Formula	Symmetry	Theory	Result
V₇C₃	Pnma, no. 62	DFT (r2SCAN)	minimum V–C interatomic distance 2.09 Å
Cs₃Bi₂	C2/c, no. 15	r²SCAN+rVV10	⟨q_Bader⟩(Cs) 0.66 e; ⟨q_Bader⟩(Bi) -1.00 e